At the r²SCAN level, bismuth oxytelluride [I4/mmm, No. 139] shows a theoretical density of 9.43 g cm⁻³, a decomposition energy (negative if stable) of -7 meV per atom and a cohesive energy per atom of 3.46 eV per atom.

According to r²SCAN+rVV10, IrNb$_{9}$S$_{20}$ [P$\bar{1}$, No. 2] has an enthalpy of formation of -1.11 eV per atom.

According to r²SCAN+U ΔSCF, scaled to measurement, BaLa$_{3}$Sc$_{4}$O$_{11}$(OH) [Pm, No. 6] has an estimated position of the lowest-energy 4f–5d absorption of trivalent cerium of 3.72 eV.

According to r²SCAN, the (20$\bar{1}$) surface of SVPO [C2/m, No. 12] has a surface energy of 0.36 J/m^2.